According to RPBE, a (10-1)-oriented surface of monoclinic europium thiosilicate (Eu2SiS4) (P21/m, monoclinic) has an E_ads(H) from RPBE of 1.03 eV.
At the HSE06 level, Ga2Si2O7 (C2/c) shows a calculated band gap E_g of 6.0 eV.